Calculated properties

With a mean-field microkinetic model on RPBE//rev-vdW-DF2 (worse than guessing on published processes), we obtain for thermal ALD of Rh on Rh(111) from Rh(MeCp)(chd), then CH3CH2OH (doses: 10 Pa for 2 s then 100 Pa for 10 s, with 5 s purges, chd: 1,3-cyclohexadiene) (remark: this model missed its lab check; the model has no sink for the precursor's carbon, so any that stays limits growth; no growth of Rh; that may be false, as this functional puts deposition too far uphill) a net Rh gain per ALD cycle at a substrate temperature of 100 °C of 0.00 atoms/nm², a net Rh gain per ALD cycle at a substrate temperature of 200 °C of 0.00 atoms/nm², a net Rh gain per ALD cycle at a substrate temperature of 300 °C of 0.00 atoms/nm² and a net Rh gain per ALD cycle at a substrate temperature of 400 °C of 0.00 atoms/nm².